Computed values

Calculations on a substitutional germanium impurity at the aluminum site (next to 6 Al, 3 Hf and 3 Nb) in Hf3NbAl2C2 [P3m1, trigonal] (1 of 8 replaced) with r2SCAN yield a substitutional energy of -0.30 eV.

Calculations on CdHgIn8Sb8Se2 [Cm, monoclinic] with optPBE-vdW yield an atomic volume of 35.9 Å³/atom.

With PET-OMat-S (machine-learned potential), we obtain for a substitutional tin impurity at the silicon site (site 13 of 13) in Ge2Si13C [Cm, monoclinic] (1 of 39 replaced) a substitutional energy of 0.57 eV.

With HSE06, we obtain for SnGeSeTe [Cc, monoclinic] a theoretical smallest direct gap of 0.300 eV.

With r2SCAN, we obtain for the (11-20) surface of BaZn2Al [R3m] (8.7 Å film) (remark: doubtful) a D(E) averaged from about 0.2 eV below to about 0.2 eV above EF of 0.413 states/eV per atom.

With HSE12, we obtain for the (11-20) RhCo2Al4 surface [R-3m, rhombohedral] (10.2 Å thick film) an E_vac − EF of 4.72 eV.

With r2SCAN, we obtain for a neutral Ir vacancy (site 4 of 4) in V2Ir9Cu [P4/mmm] (48-atom cell, from the pure elements) a formation energy E_f of 2.25 eV.

Calculations on a neutral germanium interstitial in BeCu2GeTe4 [I-4, tetragonal] (calculated in a cell of 40 atoms) with r2SCAN yield a maximum host-atom displacement of 1.928 Å.

With HISS, we obtain for the (100) In3Al2AsSb4 surface [C2, monoclinic] (19.8 Å thick film) a conduction band minimum below the vacuum level of 3.81 eV.

Calculations on a (101)-cut slab of RhAu4 (~10 Å thick ({531} of the parent cubic lattice), outermost Au replaced by Pt) with HISS+SOC yield an E_vac − EF of 5.39 eV.

With MACE-MPA-0 (machine-learned potential), we obtain for the (110) FeCr2Se4 surface [C2/m, monoclinic] (13.6 Å thick film) a surface energy of 0.51 J m⁻².

With HSE06, we obtain for the (100) Rb2NiCl5 surface [I4mm, tetragonal] (14.1 Å thick film) a conduction band minimum below the vacuum level of 5.79 eV.

With r2SCAN, we obtain for NbW3Se5Te3 [P1, triclinic] a D(E) averaged from about 0.4 eV below to about 0.4 eV above EF of 0.402 states/eV per atom.

With HSE06, we obtain for a substitutional bismuth impurity at the magnesium site in CsRbMg2Sb2 [P4mm, tetragonal] (1 of 16 replaced) a theoretical maximum gap around the Fermi energy of 1.298 eV and a theoretical E_gap (HOMO-LUMO) of 0.000 eV.

With SevenNet-0 (machine-learned potential), we obtain for Sc2IrRu3As4 [C222, orthorhombic] an atomic volume of 17.1 Å³/atom.

With HSE06, we obtain for a neutral scandium antisite on the palladium site (12-fold site) in ScPd5S [P4/mmm, tetragonal] (calculated in a cell of 28 atoms) a D(E) averaged from about 0.4 eV below to about 0.4 eV above EF of 0.337 states/eV per atom.

Calculations on SrCa5Zn4Ga2 [P3m1] with MACE-MPA-0 (machine-learned potential) yield an enthalpy of formation of -0.31 eV atom⁻¹.

With r2SCAN, we obtain for Mn3In2Al [P2/m, monoclinic] an atomic volume of 16.9 Å³/atom.

Calculations on a substitutional silicon impurity at the germanium site (site 2 of 2) in Fe15GaGe4 [P4/mmm, tetragonal] (25% Si substitution) with v2-sregTM yield a D(E) averaged from about 0.4 eV below to about 0.4 eV above EF of 0.647 states/eV per atom, a DOS spin polarization near EF of -30.10 %, a total magnetization of the cell of 33.69 μB and a highest spin magnetic moment among all atomic sites of 2.376 μB.

Calculations on Pt4PdNi5 [P4/mmm, tetragonal] with r2SCAN yield a magnetic moment per atom of 0.64 Bohr magnetons per atom.

Calculations on Sn substituting for In (site 1 of 3) in In6GaSb7 [C2/m] (1 in 18) with HISS yield a D(E) averaged from about 0.4 eV below to about 0.4 eV above EF of 0.505 states/eV per atom.

Calculations on a neutral magnesium vacancy (site 3 of 3) in CaMg6Cu6 [C2/m, monoclinic] (calculated in a cell of 26 atoms) with SG4 yield a D(E) averaged from about 0.4 eV below to about 0.4 eV above EF of 0.413 states/eV per atom.

Calculations on CaNi4Sn2 [I4/mcm, tetragonal] with LDA yield a D(E) averaged from about 0.4 eV below to about 0.4 eV above EF of 0.722 states/eV per atom.

Calculations on a substitutional mercury impurity at the zinc site (site 1 of 4) in IrCuZn6 [Pmm2, orthorhombic] (1 of 24 replaced) with PBEsol yield a D(E) averaged from about 0.4 eV below to about 0.4 eV above EF of 0.295 states/eV per atom.